Calculated properties

GeBiSbSe4 (R3m, #160), sheet, layer number N = 1 | LDA (remark: doubtful) | CBM depth below vacuum: 5.62 eV
alpha-quartz SiO2 (P3221), (0001) surface, 5.5 Å film | HSE06@PBE | CBM depth below vacuum: 4.36 eV; vs experiment: SiO2 (amorphous): electron affinity = 0.9 eV (298 K)
M'-YTaO4 (P2/c), (010) surface, 16.6 Å film | HSE06@PBE | CBM depth below vacuum: 2.79 eV
(010) monoclinic HfO2 surface (P21/c, #14), 10.3 Å slab | vdW-DF-cx | CBM depth below vacuum: 2.13 eV; vs experiment: HfO2 (phase not stated): electron affinity = 2.5 eV
(11-20) ordered Cd0.5Mg0.5S surface (P3m1, #156), 4.1 Å slab | LDA | CBM depth below vacuum: 3.81 eV
(101) Bi2O2Se surface (I4/mmm, #139), 7.4 Å slab | PBEsol | CBM depth below vacuum: 3.09 eV
(11-20) ordered Sn0.5Si0.5C surface (P63mc, #186), 6.7 Å slab | PBE0@PBE | CBM depth below vacuum: 3.89 eV
CdCl2 (R-3m, #166), sheet, 2-layer | PBE+D3(BJ) | CBM depth below vacuum: 4.26 eV
(0001) hexagonal Lu2O3 surface, 5.8 Å slab | PBE | CBM depth below vacuum: 3.01 eV; vs experiment: Lu2O3 (Ia-3): electron affinity = 2 eV
4H-CdI2, sheet, 2-layer | PBE+D3(BJ) | CBM depth below vacuum: 3.94 eV
(110) SnS2 surface (I-42d, #122), 9.5 Å slab | RPBE+D3 | CBM depth below vacuum: 4.67 eV; vs experiment: SnS2 (P-3m1): electron affinity = 4.16 eV (single crystal, 300 K, slight surface contamination, possible band bending, XPS and IPES)
skippenite (Bi2Se2Te), sheet, layer number N = 1 | HSE06@PBE | CBM depth below vacuum: 4.49 eV
(11-20) ordered In0.5Ga0.5P0.5As0.5 surface (R3m, #160), 4.1 Å slab | PBE | CBM depth below vacuum: 3.60 eV
BN (P-6m2, #187), sheet, 3-layer | optB88-vdW | CBM depth below vacuum: 1.68 eV; vs experiment: BN (cubic, F-43m): electron affinity = -0.3 eV
(110) zinc-blende InSb surface (F-43m, #216), 9.4 Å slab | PBEsol | CBM depth below vacuum: 3.86 eV; vs experiment: electron affinity = 4.59 eV (single crystal, (110) face, photoelectric threshold minus gap)
α-quartz GeO2 (P3121), (0001) surface, 11.5 Å film | PBE+D3(BJ) | CBM depth below vacuum: 5.04 eV
(010) Cu2SnS3 surface (Cc, #9), 5.7 Å slab | PBE | CBM depth below vacuum: 4.93 eV
(010) GaAlO3 surface (Cc, #9), 11.2 Å slab | PBE | CBM depth below vacuum: 3.91 eV
(110) NbP surface (I41md, #109), 14.2 Å slab | PBE | CBM depth below vacuum: 3.88 eV
(010) ordered Cd0.6Hg0.2Zn0.2Te surface (Cm, #8), 9.1 Å slab | PBEsol | CBM depth below vacuum: 3.90 eV
β-Ge3N4 (P63/m), (0001) surface, 6.2 Å film | PBE | CBM depth below vacuum: 5.20 eV
Bi2Sb2Se3Te3 (Cm), sheet, 2 layers | PBE+D3(BJ) (remark: doubtful) | CBM depth below vacuum: 4.95 eV
Al2O3, (0001) film, about 13 Å thick, with Sc for the outermost Al | PBEsol | CBM depth below vacuum: 1.01 eV
1T-HfSe2 (P-3m1), sheet, 4 layers | LDA | CBM depth below vacuum: 5.38 eV
(110) Si-I surface, 5.8 Å thick hydrogen-passivated film | PBE | CBM depth below vacuum: 3.38 eV
(11-20) NaSbSeTe surface (R3m, #160), 10.6 Å slab | HSE06@PBE | CBM depth below vacuum: 3.57 eV
(11-20) AlBNP surface (P3m1, #156), 9.5 Å slab | PBEsol | CBM depth below vacuum: 3.52 eV
(11-20) ScZn2Te3H surface (P-6m2, #187), 9.7 Å slab | PBEsol | CBM depth below vacuum: 4.33 eV
BaCl2, (001) film, about 9 Å thick, with bromine in place of the outermost chlorine | optB88-vdW | CBM depth below vacuum: 2.09 eV
geikielite (MgTiO3), (0001) facet, 4.6 Å slab | r2SCAN+rVV10 | CBM depth below vacuum: 1.26 eV
KInS2 (R-3m), (11-20) surface, 7.9 Å film | r2SCAN+rVV10 | CBM depth below vacuum: 2.55 eV
(11-20) ordered AlP0.5Sb0.5 surface (R3m, #160), 4.1 Å slab | PBEsol | CBM depth below vacuum: 3.73 eV